Calculations on C9H15NO7S [No. 1] with r²SCAN+rVV10 yield a n(N 2p) per atom summed over filled states of 4.3, an occupied N 2p band center relative to the valence band maximum of -5.14 eV, a n(S 3p) per atom summed over filled states of 1.3 and an occupied S 3p band center relative to the valence band maximum of -7.26 eV.